r2SCAN+rVV10//rev-vdW-DF2 predicts that the surface reaction RhH(CO)4_ads → RhH(CO)3_ads + CO_ads on Rh(111) with a H precoverage of 9.9 × 10¹⁴ atoms/cm² (cell cross-section 1.01 nm^2) (remark: the same calculation in rev-vdW-DF2 missed its lab check on clean surfaces' barriers; the slab's lower magnetic state isn't used) has an E_TS − E(gas-phase reactant) of -3.98 eV. rev-vdW-DF2 predicts that the reaction Ru(CO)5* → Ru(CO)4* + CO* on Ru(0001) precovered with 7.5 CO per nm² (1.59 nm² cell) (remark: this method missed its lab check on clean surfaces' barriers; the saddle has no imaginary mode on a rigid slab) has an E_TS − E(gas-phase reactant) of -3.28 eV and an E_TS(covered) − E_TS(clean), both relative to the gas phase of 1.23 eV. optB88-vdW//rev-vdW-DF2 predicts that the reaction CO* → C* + O* on Mo(110) precovered with 10.7 F per nm² (1.12 nm² cell) (remark: the same calculation in rev-vdW-DF2 missed its lab check on clean surfaces' barriers; the layer has a lower arrangement that the search missed; any barrier to entering the layer is left out) has an E_TS − E(gas-phase reactant) of -0.25 eV.